Mn at the Σ5 (001) twist grain boundary in bcc Mo, one impurity atom per 0.99 nm² by r2SCAN meta-GGA (remark: this method missed its lab check) -> E_seg,min (from a bulk Mo substitutional site, negative if bound) -0.45 eV